DFT results

- FeSeS (010) surface in Pmn21, no. 31, terminated by Se over Fe: r2SCAN outward shift δz of outer Se atoms with respect to mid-slab 0.06 Å
- TlErS2 (10-110) surface in R-3m, no. 166, terminated by S over TlEr: r2SCAN+rVV10 outward shift δz of outer S atoms with respect to mid-slab -0.09 Å